## 4H-SiC [P63mc], vacancy of Si next to interstitial H, 4H polytype, charge -1, spin 1, on the hexagonal site of Si, about C3v symmetry, nucleus: C with 1 H at 1.10 Å and 3 Si at 1.86 Å, 3.31 Å from the atom with the most spin
PBEsol on HSE06 geometries results
¹³C isotropic hyperfine parameter a$_{iso}$: -3.11 MHz
anisotropic ¹³C HFC A$_{aniso}$ (A∥ = A$_{iso}$ + 2A_aniso): -0.13 MHz
Voronoi atomic spin population ρ: 0.010 electrons